DFT results

2×1-reconstructed clean Si(001) surface at +1.5% biaxial in-plane strain, reaction C (second layer) + Si (top layer) → C (top layer) + Si (second layer) (direct exchange between the top two layers; the two bonded atoms swap places directly, with no adatom or vacancy to help), 2.44 nm² cell; transition-state theory on RPBE//r2SCAN+rVV10 (remark: not checked against measurements); log10 of the rate constant of crossing the barrier in s⁻¹ (from an intermediate, 400 °C): 1.2; log10 of the rate constant of crossing the barrier in s⁻¹ (from an intermediate, 600 °C): 3.9; log10 of the rate constant of crossing the barrier in s⁻¹ (from an intermediate, 800 °C): 5.7; log10 of the rate constant of crossing the barrier in s⁻¹ (from an intermediate, 1000 °C): 6.9
Cl-covered Ge(001)-2×1, reaction C (second layer) + Ge (top layer) → C (top layer) + Ge (second layer) (direct exchange between the top two layers; the two bonded atoms swap places directly, with no adatom or vacancy to help), 2.56 nm² cell; transition-state theory on HSE06-D3(BJ)//r2SCAN+rVV10 (remark: not checked against measurements); log10 of the rate constant of crossing the barrier in s⁻¹ (300 °C): -10.2; log10 of the rate constant of crossing the barrier in s⁻¹ (400 °C): -6.7; log10 of the rate constant of crossing the barrier in s⁻¹ (500 °C): -4.1
amorphous SiO2 with a surface OH density of 4.1 nm⁻², etch step (*O)3SiF + HF(g) + iPrOH(g) → (*O)2SiF2 + *OH + CH3(CH(CH3)(OH))(g) (HF breaking the Si-O back bond, with iPrOH as the proton's relay), at the Si that starts bonded to F at 1.58, O at 1.60, O at 1.61 and O at 1.63 Å, whose 1.61 Å bond breaks, 1.45 nm² cell; transition-state theory on HSE06-D3(BJ)//r2SCAN+rVV10 with a CCSD(T) cluster correction (remark: r2SCAN+rVV10 missed its lab check on barriers; one patch of a glass that a learned potential made; one site of one small amorphous model; the reference surface relaxed to a lower form; the surface is metastable, as it has a lower form); log10 of the rate constant of crossing the barrier in s⁻¹ (from the adsorbed state, 25 °C): -5.0; log10 of the rate constant of crossing the barrier in s⁻¹ (from the adsorbed state, 250 °C): 2.3; log10 of the rate constant of crossing the barrier in s⁻¹ (from the adsorbed state, 600 °C): 6.2
Si(110) slab with the remaining surface sites capped by H atoms, reaction GeH3SiH3(g) → GeH2SiH3* + H* (dissociative adsorption) at two bonded surface atoms (bare Si and bare Si), 1.25 nm² cell; transition-state theory on HSE06-D3(BJ)//r2SCAN+rVV10 with a CCSD(T) cluster correction (remark: r2SCAN+rVV10 missed its lab check on barriers); log10 of the rate constant of crossing the barrier in s⁻¹ (from the adsorbed state, 800 °C): 10.5; log10 of the rate constant of crossing the barrier in s⁻¹ (from the adsorbed state, 1000 °C): 10.8
clean InN(11-20), reaction Be (adatom) + In (top layer) → Be (top layer) + In (adatom) (an adatom's exchange into the top layer), 1.40 nm² cell; transition-state theory on rev-vdW-DF2//r2SCAN+rVV10 (remark: not checked against measurements); log10 of the rate constant of crossing the barrier in s⁻¹ (400 °C): 10.1; log10 of the rate constant of crossing the barrier in s⁻¹ (550 °C): 10.6; log10 of the rate constant of crossing the barrier in s⁻¹ (700 °C): 10.9
otherwise bare Si(001)-(2×1) with one Ga atom immediately beneath the site, reaction H* + H* → H2(g) (recombinative desorption) at neighbouring atoms of two dimers in one row (Si-H and Si-H), 2.36 nm² cell; transition-state theory on HSE06-D3(BJ)//r2SCAN+rVV10 (remark: r2SCAN+rVV10 missed its lab check on barriers; a bare dimer is flat rather than buckled in some state); log10 of the rate constant of crossing the barrier in s⁻¹ (400 °C): -1.4; log10 of the rate constant of crossing the barrier in s⁻¹ (600 °C): 2.2; log10 of the rate constant of crossing the barrier in s⁻¹ (800 °C): 4.5; log10 of the rate constant of crossing the barrier in s⁻¹ (1000 °C): 6.1
H-precovered Si(001)-(2×1), reaction site excepted, with one Ge atom as the nearest non-bonded top-layer neighbour of like type, reaction Si2H6(g) → SiH3* + SiH3* (dissociative adsorption) at the two atoms of one dimer (bare Si and bare Si), 2.36 nm² cell; transition-state theory on r2SCAN+rVV10 (remark: this method missed its lab check on barriers); log10 of the rate constant of crossing the barrier in s⁻¹ (from the adsorbed state, 800 °C): 10.0; log10 of the rate constant of crossing the barrier in s⁻¹ (from the adsorbed state, 1000 °C): 10.3
Ge(110) with H termination away from the reaction site, reaction Cl* + H* → HCl(g) (recombinative desorption) at two bonded surface atoms (Ge-Cl and Sn-H), 1.36 nm² cell; transition-state theory on HSE06-D3(BJ)//r2SCAN+rVV10 with a CCSD(T) cluster correction (remark: r2SCAN+rVV10 missed its lab check on barriers); log10 of the rate constant of crossing the barrier in s⁻¹ (300 °C): -3.8; log10 of the rate constant of crossing the barrier in s⁻¹ (400 °C): -1.3; log10 of the rate constant of crossing the barrier in s⁻¹ (500 °C): 0.6
bare germanium (001) wafer surface, 2×1 reconstructed, reaction SiH3CH3(g) → SiH2CH3* + H* (dissociative adsorption; SiH2CH3 goes to the Ge atom and H to the B atom) at the two atoms of one dimer (bare Ge and bare B), 2.56 nm² cell; transition-state theory on HSE06-D3(BJ)//r2SCAN+rVV10 (remark: r2SCAN+rVV10 missed its lab check on barriers; a barrierless path may exist; a higher saddle may lie on the way; a lower path may exist; the saddle covers only a later part of the step; the saddle may be that of another motion); log10 of the rate constant of crossing the barrier in s⁻¹ (from the start of the path, 300 °C): 11.3; log10 of the rate constant of crossing the barrier in s⁻¹ (from the start of the path, 400 °C): 11.5; log10 of the rate constant of crossing the barrier in s⁻¹ (from the start of the path, 500 °C): 11.7
hydroxylated m-HfO2(-111) (2.3 terminal OH nm⁻², 2.3 bridging OH nm⁻²), reaction O-H* + O-ZnEt* → (O)2Zn* + C2H6 (later ligand exchange; following O-H* + ZnEt2 → O-ZnEt* + C2H6; the grafted Zn is bonded to one O and one OH of the surface), 1.31 nm² cell; transition-state theory on HSE06-D3(BJ)//r2SCAN+rVV10 (remark: r2SCAN+rVV10 missed its lab check on barriers); log10 of the rate constant of crossing the barrier in s⁻¹ (100 °C): -10.4; log10 of the rate constant of crossing the barrier in s⁻¹ (200 °C): -5.6; log10 of the rate constant of crossing the barrier in s⁻¹ (300 °C): -2.5; log10 of the rate constant of crossing the barrier in s⁻¹ (400 °C): -0.2
clean Ir(111), reaction Cl* + H* → HCl (ligand's removal by adsorbed hydrogen; following HCl → Cl* + H*), 1.02 nm² cell; transition-state theory on RPBE//r2SCAN+rVV10 (remark: not checked against measurements; the products lie above the transition state); log10 of the rate constant of crossing the barrier in s⁻¹ (100 °C): 1.9; log10 of the rate constant of crossing the barrier in s⁻¹ (200 °C): 4.4; log10 of the rate constant of crossing the barrier in s⁻¹ (300 °C): 6.0; log10 of the rate constant of crossing the barrier in s⁻¹ (400 °C): 7.1
bare rutile TiO2(110), reaction HfCl4 → HfCl3* + Cl* (dissociative adsorption), 1.15 nm² cell; transition-state theory on HSE06-D3(BJ)//r2SCAN+rVV10 (remark: r2SCAN+rVV10 missed its lab check on barriers; sensitive to the slab's thickness); log10 of the rate constant of crossing the barrier in s⁻¹ (from the adsorbed state, 100 °C): 9.0; log10 of the rate constant of crossing the barrier in s⁻¹ (from the adsorbed state, 200 °C): 10.0; log10 of the rate constant of crossing the barrier in s⁻¹ (from the adsorbed state, 300 °C): 10.7; log10 of the rate constant of crossing the barrier in s⁻¹ (from the adsorbed state, 400 °C): 11.1
clean InN(0001) with N adatoms, reaction 2 N (adatoms) → N2(g) (desorption of a group V dimer) at two adatoms in neighbouring hollows (bare N and bare N), not counting the cost of moving one adatom there from the 2×2 pattern, 1.30 nm² cell; transition-state theory on rev-vdW-DF2//r2SCAN+rVV10 (remark: not checked against measurements; a spin crossing wasn't calculated); log10 of the rate constant of crossing the barrier in s⁻¹ (400 °C): 1.6; log10 of the rate constant of crossing the barrier in s⁻¹ (550 °C): 3.8; log10 of the rate constant of crossing the barrier in s⁻¹ (700 °C): 5.4
H-passivated AlN(0001) (2×2) surface with N adatoms, reaction Mg(C5H5)2(g) + H* → MgC5H5* + C5H6(g) (exchange with a surface group; the molecule's C atom bonds to the surface group's H atom, and the rest of the molecule stays on the surface) at a surface N adatom, 1.00 nm² cell; transition-state theory on ωB97M-V//r2SCAN+rVV10 (remark: not checked against measurements; a higher saddle may lie on the way; the products lie above the transition state; the saddle covers only a later part of the step); log10 of the rate constant of crossing the barrier in s⁻¹ (from the start of the path, 1100 °C): 7.8; log10 of the rate constant of crossing the barrier in s⁻¹ (from the start of the path, 1350 °C): 8.6; log10 of the rate constant of crossing the barrier in s⁻¹ (from the start of the path, 1600 °C): 9.1
otherwise clean Si0.75Ge0.25(001)-(2×1) coherently strained to Si (−1.0% strain), reaction Cl* + H* → HCl(g) (recombinative desorption) at neighbouring atoms of two dimers in one row (Ge-Cl and Ge-H), 2.36 nm² cell; transition-state theory on rev-vdW-DF2//r2SCAN+rVV10 (remark: r2SCAN+rVV10 missed its lab check on barriers; one random arrangement of the alloy; the products lie above the transition state; the saddle may be that of another motion); log10 of the rate constant of crossing the barrier in s⁻¹ (400 °C): 5.5; log10 of the rate constant of crossing the barrier in s⁻¹ (600 °C): 7.6; log10 of the rate constant of crossing the barrier in s⁻¹ (800 °C): 8.9; log10 of the rate constant of crossing the barrier in s⁻¹ (1000 °C): 9.8
otherwise clean GaN(11-20), reaction CH3* + H* → CH4(g) (recombinative desorption) at two bonded surface atoms (Ga-CH3 and N-H), 1.14 nm² cell; transition-state theory on HSE06-D3(BJ)//r2SCAN+rVV10 (remark: r2SCAN+rVV10 missed its lab check on barriers); log10 of the rate constant of crossing the barrier in s⁻¹ (700 °C): 2.5; log10 of the rate constant of crossing the barrier in s⁻¹ (900 °C): 4.3; log10 of the rate constant of crossing the barrier in s⁻¹ (1100 °C): 5.6
Ru(0001) with 1.0 F per nm² on its terrace, etch step *RuF + *F → RuF2(g) (the Ru is an adatom, and takes F from the terrace), 1.01 nm² cell; transition-state theory on RPBE//r2SCAN+rVV10 (remark: not checked against measurements; a higher saddle may lie on the way; the products lie above the transition state); log10 of the rate constant of crossing the barrier in s⁻¹ (25 °C): 3.7; log10 of the rate constant of crossing the barrier in s⁻¹ (250 °C): 7.5; log10 of the rate constant of crossing the barrier in s⁻¹ (600 °C): 9.5
(2×1) Ge(100) with one hydrogen atom chemisorbed on each atom of the surface dimers, etch step (*Ge)2(*GeH)GeF + HF(g) + HF(g) → (*Ge)2GeF2 + *GeH2 + HF(g) (HF breaking the Ge-Ge dimer bond, with a second HF as the proton's relay), 1.28 nm² cell; transition-state theory on rev-vdW-DF2//r2SCAN+rVV10 (remark: r2SCAN+rVV10 missed its lab check on barriers; a higher saddle may lie on the way); log10 of the rate constant of crossing the barrier in s⁻¹ (from the adsorbed state, 25 °C): -11.2; log10 of the rate constant of crossing the barrier in s⁻¹ (from the adsorbed state, 250 °C): -1.1; log10 of the rate constant of crossing the barrier in s⁻¹ (from the adsorbed state, 600 °C): 4.3
hydroxylated (0001) surface of α-Al2O3 with a bridging OH density of 15.3 nm⁻², reaction O-H* + SiH2(NHtBu)2 → O-SiH2(NHtBu)* + tBuNH2 (first ligand exchange), 1.37 nm² cell; transition-state theory on ωB97M-V//r2SCAN+rVV10 (remark: r2SCAN+rVV10 missed its lab check on barriers; a higher saddle may lie on the way); log10 of the rate constant of crossing the barrier in s⁻¹ (from the adsorbed state, 100 °C): -2.1; log10 of the rate constant of crossing the barrier in s⁻¹ (from the adsorbed state, 200 °C): 0.9; log10 of the rate constant of crossing the barrier in s⁻¹ (from the adsorbed state, 300 °C): 2.9; log10 of the rate constant of crossing the barrier in s⁻¹ (from the adsorbed state, 400 °C): 4.2
(100) HfF4 with one additional HfF4 unit, ligand transfer F* + Hhfac → hfac* + HF, which hands hfac to the added Hf atom (originally bonded to 6 F), 1.52 nm² cell; transition-state theory on ωB97M-V//r2SCAN+rVV10 (remark: r2SCAN+rVV10 missed its lab check on barriers; a lower path may exist; the products lie above the transition state); log10 of the rate constant of crossing the barrier in s⁻¹ (from the adsorbed state, 150 °C): 4.2; log10 of the rate constant of crossing the barrier in s⁻¹ (from the adsorbed state, 250 °C): 5.8; log10 of the rate constant of crossing the barrier in s⁻¹ (from the adsorbed state, 350 °C): 7.0
2×1-reconstructed clean Si(001) surface at +1.5% biaxial in-plane strain, reaction As (adatom) + Si (top layer) → As (top layer) + Si (adatom) (an adatom's exchange into the top layer), 2.44 nm² cell; transition-state theory on rev-vdW-DF2//r2SCAN+rVV10 (remark: not checked against measurements; a bare dimer is flat rather than buckled in some state; a structure isn't fully relaxed; its electronic state is in doubt; on this stretched face a flat dimer may be lower; the path was followed in a higher electronic state); log10 of the rate constant of crossing the barrier in s⁻¹ (400 °C): 3.6; log10 of the rate constant of crossing the barrier in s⁻¹ (600 °C): 5.8; log10 of the rate constant of crossing the barrier in s⁻¹ (800 °C): 7.1; log10 of the rate constant of crossing the barrier in s⁻¹ (1000 °C): 8.1
hydroxylated wurtzite ZnO(0001) with 5.6 bridging OH/nm², reaction O-H* + O-Sn(NMe2)3* → (O)2Sn(NMe2)2* + HNMe2 (later ligand exchange; following O-H* + Sn(NMe2)4 → O-Sn(NMe2)3* + HNMe2; the grafted Sn is bonded to one O and one OH of the surface), 1.08 nm² cell; transition-state theory on r2SCAN+rVV10 (remark: this method missed its lab check on barriers; the polar slab has an unscreened field; the products lie above the transition state); log10 of the rate constant of crossing the barrier in s⁻¹ (100 °C): 6.5; log10 of the rate constant of crossing the barrier in s⁻¹ (200 °C): 7.9; log10 of the rate constant of crossing the barrier in s⁻¹ (300 °C): 8.8; log10 of the rate constant of crossing the barrier in s⁻¹ (400 °C): 9.4
clean Cu(111), reaction MoCl3* → MoCl2* + Cl* (further dissociation; following MoCl5 → MoCl4* + Cl* and then MoCl4* → MoCl3* + Cl*; the grafted Mo is bonded to four Cu of the surface), 0.88 nm² cell; transition-state theory on rev-vdW-DF2//r2SCAN+rVV10 (remark: not checked against measurements); log10 of the rate constant of crossing the barrier in s⁻¹ (100 °C): 7.0; log10 of the rate constant of crossing the barrier in s⁻¹ (200 °C): 8.0; log10 of the rate constant of crossing the barrier in s⁻¹ (300 °C): 8.7; log10 of the rate constant of crossing the barrier in s⁻¹ (400 °C): 9.2
β-phase Si3N4(0001) with surface group densities of 6.0 nm⁻² (NH2) and 6.0 nm⁻² (NH), reaction N-Hf(NMe2)3* + N2H4 → N-Hf(NMe2)2(NHNH2)* + HNMe2 (co-reactant's ligand exchange; following N-H* + Hf(NMe2)4 → N-Hf(NMe2)3* + HNMe2; the grafted Hf is bonded to one NH and one NH2 of the surface), 1.50 nm² cell; transition-state theory on ωB97M-V//r2SCAN+rVV10 (remark: r2SCAN+rVV10 missed its lab check on barriers; a higher saddle may lie on the way); log10 of the rate constant of crossing the barrier in s⁻¹ (from the adsorbed state, 100 °C): -2.4; log10 of the rate constant of crossing the barrier in s⁻¹ (from the adsorbed state, 200 °C): 0.8; log10 of the rate constant of crossing the barrier in s⁻¹ (from the adsorbed state, 300 °C): 2.9; log10 of the rate constant of crossing the barrier in s⁻¹ (from the adsorbed state, 400 °C): 4.5